First-principles data

* the gas-phase reaction SnH3(NMe2) → SnH2 + HNMe2: ωB97M(2)//PBE0-D3(BJ) (remark: not checked against measurements) reaction enthalpy at 298 K 70.1 kJ/mol
* WO2Cl2 + SiH3N(CH3)2 → WO2(N(CH3)2)Cl + SiH3Cl (ligand exchange, gas phase): ωB97M-V//ωB97X-D3(BJ) (remark: not checked against measurements) reaction enthalpy at 298 K -32.6 kJ/mol, Gibbs energy of reaction at 100 °C and 1 bar -28.3 kJ/mol, Gibbs energy of reaction at 200 °C and 1 bar -26.9 kJ/mol, Gibbs energy of reaction at 300 °C and 1 bar -25.4 kJ/mol, Gibbs energy of reaction at 400 °C and 1 bar -23.9 kJ/mol
* gas-phase silylation Nb((CH3)3CN)(N(CH3)2)3 + Si2H6 → Nb((CH3)3CN)(N(CH3)2)2(SiH3) + SiH3N(CH3)2: PW6B95-D3(BJ)//ωB97X-D3(BJ) (remark: not checked against measurements) reaction enthalpy at 298 K 24.0 kJ/mol
* NbF5 + BCl3 → NbClF4 + BCl2F (gas-phase ligand exchange): PW6B95-D3(BJ)//ωB97X-D3(BJ) (remark: not checked against measurements) reaction enthalpy at 298 K -35.6 kJ/mol
* the gas-phase reaction Nb(NEt2)5 + NH3 → Nb(NH2)(NEt2)4 + HNEt2: ωB97M(2)//PBE0-D3(BJ) (remark: not checked against measurements) reaction enthalpy at 298 K -11.8 kJ/mol
* Ga(C2H5)3 + AlH3 → GaH(C2H5)2 + AlH2(C2H5) (gas-phase ligand exchange): r2SCAN-D4//ωB97X-D3(BJ) (remark: not checked against measurements) reaction enthalpy at 298 K -10.6 kJ/mol
* gas-phase reaction InI3 + H2O → InI2(OH) + HI: PBE0-D3(BJ) (remark: not checked against measurements) reaction enthalpy at 298 K 118.3 kJ/mol, reaction entropy at 298 K and 1 bar 16 J/(mol K)
* protolytic elimination of HCl from MoOCl4 + CH3OH to form MoO(CH3O)Cl3 in the gas phase: r2SCAN-D4//ωB97X-D3(BJ) (remark: the same calculation in ωB97M-V missed its lab check on transition metals' reaction enthalpies) reaction enthalpy at 298 K -39.5 kJ/mol